| crystal | case | method | remark | z of the middle anion minus the mean metal z at s = 0.38 Å [Å] | z of the middle anion minus the mean metal z at s = 0.77 Å [Å] | z of the middle anion minus the mean metal z at s = 1.17 Å [Å] | z of the middle anion minus the mean metal z at s = 1.55 Å [Å] | z of the middle anion minus the mean metal z at s = 1.94 Å [Å] | z of the middle anion minus the mean metal z at s = 2.33 Å [Å] |
|---|---|---|---|---|---|---|---|---|---|
| an α-In2Se3-type monolayer of AlInSe2Te (Se-Al-Te-In-Se from the bottom) | the polar form is the one with its fourfold metal below, uniform polarization reversal at fixed lattice, starting with the fourfold metal below and sixfold above, s is the path length over all atoms | r2SCAN+rVV10 | not checked against measurements | 0.28 | 0.25 | 0.19 | 0.12 | 0.04 | -0.05 |